Computed values

Task: estimate the AM05 result for β-silicon nitride(0001) (5.8 Å thick film).
Answer: electron affinity χ 3.76 eV
Experiment gives Si3N4 (amorphous) an electron affinity of 2.1 eV.

Task: estimate the HSE06@PBE result for the (001) surface of Na4ZnCdS4 in I222 (16.3 Å film).
Answer: electron affinity χ 2.44 eV

Q: What does GGA-PBEsol give for ordered Ge0.5Si0.5O2(010) in Cmmm (6.1 Å thick film)?
A: The electron affinity χ is 5.50 eV.

Task: estimate the HSEsol result for an ultrathin sheet of ordered HfSe0.25S1.75.
Answer: electron affinity χ 5.05 eV

Q: What does GGA-PBEsol give for InAlS3(11-20) in R3c (9.5 Å thick film)?
A: The electron affinity χ is 4.88 eV.

Q: What does HSE06@PBE give for cesium triiodide(001) in Pnma (10.5 Å thick film)?
A: The electron affinity χ is 3.79 eV.

Task: estimate the DFT-LDA result for Ga2AlAsSb2(11-20) in P3m1 (6.4 Å thick film).
Answer: electron affinity χ 4.92 eV

Q: What does revPBE give for monoclinic lanthanum tantalate(001) (3.8 Å thick film)?
A: The electron affinity χ is 1.51 eV.